Computed values

compound, functional, remark, final-state energy for NH3 dissociation onto adjacent sites (r2SCAN) [eV]
(110) Heusler Co2TiGa surface, r²SCAN, "on (110), next to Co and Ti", -1.90